Computed values

At the optB88-vdW level, PdSb2 in No. 58 shows a formation energy from the elements of -0.30 eV per atom.
According to DFT-r2SCAN, ordered CsSn0.5Ge0.5FBr2 in No. 6 has an atomic volume of 31.1 A^3/atom.
At the DFT-PBEsol level, ordered Na0.4K0.6Br in No. 12 shows a formation energy from the elements of -1.77 eV per atom.
At the HSE06+D3(BJ) level, PtSSe in P3m1 (remark: doubtful: it relaxed to a cell whose proportions differ from the given one's by over 8%) shows an atomic volume of 17.9 A^3/atom.